Calculated properties

## Pb adatom on bare InP(110)
r²SCAN+rVV10 results
nearest P neighbor distance at the minimum-energy binding site: 2.93 Å
vertical distance above the outermost atom of the clean surface, at the minimum-energy site: 1.52 Å
net atomic charge from Bader analysis at the most stable site: 0.48 e
magnitude of the Hirshfeld atomic spin population N↑ − N↓ of the adatom at the minimum-energy site: 0.00 μ_B